Q: What does DFT-r2SCAN give for MoPt2Co [P4/mmm]?
A: The mass density is 15.80 g/cc, the average nearest-neighbor distance is 2.698 Å, the lattice parameter a is 2.713 Å, the c-axis length is 7.784 Å and the average Co-site bond length (12 nearest neighbors) is 2.700 Å.